First-principles data

compound, space group, method, remark, formation energy per atom [eV atom⁻¹]
WNi₃Ga₂, "P4/mmm, No. 123", TPSS, doubtful: it includes the strain energy of another functional's geometry, -0.3